Simulation summary

At the rev-vdW-DF2 level, a single Ru-for-Co substitution 0.2 Å under the mixed Al–Co termination of CoAl(110) (remark: this method missed its lab check on pure metals; run without spin, though it may be magnetic) shows an E_sub (Ru from Ru(s), Co to FM Co(s)) of -0.05 eV and an impurity segregation energy, E(this site) − E(same site type 4.1 Å deep) of 0.01 eV.
According to PBE0-D3(BJ)/SMD//B3LYP-D4 with no outer waters, the aqueous conversion of [Ce(C3H3O4)(OH)(H2O)6]²⁺ (square antiprismatic, singlet, ligand bound by 1 carboxyl O, protonated at carboxyl O) to [Ce(C3H3O4)(OH)(H2O)6]²⁺ (tricapped trigonal prismatic, singlet, ligand bound by 2 carboxyl O, protonated at carboxyl O) (ligand, in any protonation state: malonate) (remark: not checked against measurements) has a ΔG⦵ at 25 °C of 10.2 kJ mol⁻¹.
According to r2SCAN+rVV10 on rescaled r2SCAN geometries, the Cl interstitial (Clᵢ) in cubic platinum dialuminide (PtAl₂) (Fm3̄m) (Cl at its most stable position, relative to Cl₂ gas) (remark: not checked against measurements; a lower, broken-up form of the interstitial isn't counted) has a solution energy E_sol excluding zero-point energy of 2.18 eV and an impurity solution energy after r2SCAN zero-point correction of 2.20 eV.
According to HSE06 on r2SCAN geometries, a Zn atom (bonded to 4 O; 3.95 Å from the defect) at interstitial H (charge -1; as a hydroxyl; nearest metals Zn at 2.5 Å, Zn at 2.5 Å, Zn at 2.5 Å, Zn at 2.6 Å and Zn at 3.1 Å) in amorphous oxide with a metal composition of In:Ga:Zn = 1:1:4 (remark: such values missed their lab check; a learned potential made the glass; metals trap two of the electrons, and in HSE06 such forms are almost never as stable as charge +1) has a ⁶⁷Zn quadrupolar coupling constant C_Q of 20.7 MHz.